Compound, Space group, Functional, Reflectance at 450 nm [%], Reflectance at 550 nm [%], Reflectance at 633 nm [%], Reflectance at 650 nm [%]
Sr2RhPd3Sb4, P-4m2, r2SCAN meta-GGA, 31, 47, 56, 57
CaLa2Ru6P6, Immm, r2SCAN meta-GGA, 47, 42, 44, 44